monoclinic-phase HfO$_{2}$($\bar{1}$11) without adsorbates, one impact of a neutral 25 eV Br atom, incidence ⊥ surface, O 0.80 Å off the incident axis at depth 1.2 Å, Hf 1.59 Å off it at depth 1.2 Å, slab T = 0 K, depth from the top host atom (+ below, − above) by r²SCAN molecular dynamics (remark: one trajectory, not a mean) => potential energy change at 1.2 fs -0.14 eV, potential energy change at 9.2 fs -0.32 eV, potential energy change at 17.3 fs -0.57 eV, potential energy change at 25.3 fs -0.29 eV, potential energy change at 33.5 fs 2.43 eV, potential energy change at 43.7 fs 9.80 eV